DFT results

DFT (PBEsol) run on Na4GaI5 (C2/m, #12), (100) slab, 19.7 Å slab finished: CBM depth below vacuum = 2.18 eV
DFT (PBEsol) run on CoCu3In6 (P3m1) finished: DOS near EF (about ±0.4 eV) = 0.316 states/eV per atom
DFT (PBEsol) run on ordered Cd0.8Hg0.2Se (R3m, #160), (11-20) slab, 4.3 Å slab finished: CBM depth below vacuum = 3.93 eV
r2SCAN meta-GGA run on W (Im-3m), Al substituting for W, 1 in 32 finished: ΔE_sub = -0.06 eV